ZnAlSbTe (Pmc2₁, No. 26) by HSE06 → calculated least direct gap 2.09 eV
NaMnSi₂O₆ clinopyroxene by r²SCAN+U+rVV10 → formation energy -2.72 eV/atom
CuPO₃ (R32, No. 155) by PBE → formation energy -1.53 eV/atom
K₂LiAsS₄ (I4̄2m, No. 121) by r²SCAN+rVV10 → volume 23.3 Å³/atom